[LDA] U3Ru2RhSn3 (P-6) (remark: doubtful: it includes the strain energy of another functional's geometry): energy of mixing from URuSn and URhSn in the P31m structure = 2.499 meV/atom